Computed values

* Al-Ta co-doped m-Hf0.5Zr0.5O2 (P21/c), 6.25 cat% Al and 6.25 cat% Ta, epitaxially strained to the (001) plane of the polar phase at -2% biaxial strain, in its own lowest-energy orientation, single Hf14Zr14Al2Ta2O64 SQS: HSE06 on r²SCAN+rVV10 geometries (remark: not checked against measurements) film energy relative to the polar orthorhombic phase (Pca2_1) film -55.3 meV per formula unit
* Si-Si bond cleavage in Si(SiH3)F2-SiH3 (a cluster model of silicon) by OH⁻ in aqueous solution, no added explicit water, 1 mol L⁻¹ etchant, associative reaction path: DLPNO-CCSD(T)/CBS//B3LYP-D4 plus ωB97M-V/SMD solvation (remark: this method missed its lab check; no saddle was found, so a constrained structure stands in for it; with so few waters the separated reactants lie too high, so the etchant seems too reactive) activation free energy from the separated reactants to the first transition state (Si–O bond formation) at 25 °C 20.4 kJ/mol
* a parallel bilayer of GaSe-type AlSe in AbbA AbbA stacking, sites lettered from the bottom, anions in capitals: HSE06-D3(BJ) on r²SCAN+rVV10 geometries (remark: not checked against measurements; sensitive to the layer spacing, which this method didn't relax) ΔE_stack w.r.t. AbbA BccB 91.49 meV per unit cell
* CCHCHCHC adsorbed on Al-terminated D023-ZrAl3(110): optB88-vdW//rev-vdW-DF2 (remark: the same calculation in rev-vdW-DF2 missed its lab check) formation energy referenced to gas-phase CH4 and H2 6.16 eV
* an extra Fe atom in amorphous HfO2, charge -1, mean over cells' lowest sites: r2SCAN (remark: a learned potential made the glass; charge or spin leaves the guest in some cells) Bader effective charge of Fe, positive for electron loss 0.40 e, total spin moment of the cell 2 Bohr magnetons
* hafnon (HfSiO4), diffusion of interstitial Ru, path: the lowest for long-range travel along one line, charge +2: PBEsol (remark: a change of spin could lower the barrier; not checked against measurements) Em 2.32 eV, migration volume (positive if pressure raises the barrier) 6.1 Å3
* chlorine diffusion from below toward the Rh(110) surface, Cl at 1.6 atoms/nm², initial state the most stable site 2.15–4.3 Å beneath the surface, final state the most stable surface site: r²SCAN+rVV10 + harmonic transition-state theory on rescaled rev-vdW-DF2 geometries and vibrations (remark: not checked against measurements; metastable, as a structure with a displaced host atom lies over 1 eV lower; a lower route may have been missed) log₁₀(k/s⁻¹) at 200 °C 10.3, log₁₀(k/s⁻¹) at 300 °C 10.8, log₁₀(k/s⁻¹) at 400 °C 11.1
* single Mo adatom at an A step (with a square microfacet) of Os(0001): PBEsol (remark: the same calculation in r2SCAN+rVV10 missed its lab check on barriers) activation energy for adatom hopping on the upper terrace 0.681 eV, activation energy for adatom hopping along the foot of the step 1.493 eV, energy barrier for an adatom at the upper step edge to hop down to the lower terrace 1.210 eV, Ehrlich-Schwoebel (ES) barrier, hopping mechanism, as descent saddle minus terrace saddle 0.541 eV, interlayer diffusion barrier by the exchange (push-out) mechanism, from the upper step edge 1.042 eV, Ehrlich-Schwoebel (ES) barrier, exchange mechanism, as descent saddle minus terrace saddle 0.373 eV
* amorphous In-Ga oxide (In:Ga = 2:1), In atom (bonded to 5 O; 2.63 Å from the defect) at interstitial H (charge +1; as a hydroxyl; nearest metals Ga at 2.4 Å, In at 2.6 Å, Ga at 2.9 Å, In at 2.9 Å and In at 3.1 Å): LAK on r²SCAN geometries (remark: such values missed their lab check, which had only other elements; a learned potential made the glass) ¹¹⁵In quadrupole coupling C_Q (eQV_zz/h) -201 MHz
* coherent epitaxial Si0.5Ge0.5 film on Si(001), Si vacancy (charge -2; 3.4 Å into the Si from the interface; nearest its centre are Si at 1.2 Å, Si at 2.1 Å and Si at 2.1 Å) in a stack: PBEsol on HSE06 geometries (remark: atoms' shifts narrowly missed their lab check; one small model of the interface) defect-induced initial-state Si 2p core-level shift for one atom 3.7 Å from the defect center -0.30 eV, defect-induced Si 2p XPS binding energy shift in the initial-state approximation, averaged over 3 atoms located 3.8 Å from the center of the defect -0.53 eV, defect-induced Si 2p XPS binding energy shift in the initial-state approximation, averaged over 3 atoms located 3.9 Å from the center of the defect -0.54 eV, defect-induced initial-state Si 2p core-level shift for one atom 4.4 Å from the defect center -0.37 eV
* MnCl2(10-14), reaction Mn(CH3CN)* + CH3CN(g) → Mn(CH3CN)2* at a top Mn atom (originally bonded to 5 Cl), 1.58 nm² cell: rev-vdW-DF2//r²SCAN+rVV10 (remark: not checked against measurements; a state may be metastable) reaction energy of the ligand's uptake -0.52 eV
* amorphous InZnO_x (In/Zn = 2/1), O atom (of a hydroxyl; neighbours Zn at 1.91 Å (which has 4 O), In at 2.29 Å (6 O); H at 0.974 Å; 0.97 Å from the defect) at an O vacancy holding two H (charge +2; as one H on metal and a hydroxyl; the missing O was bonded to 4 In; nearest metals In at 2.1 Å, In at 2.3 Å, In at 2.3 Å, In at 2.7 Å and Zn at 3.7 Å): HSE06 on r²SCAN geometries (remark: such values missed their lab check; a learned potential made the glass; the sign means little, as η is near 1) electric quadrupole coupling constant C_Q of the O-17 nucleus 5.81 MHz, ηQ 0.92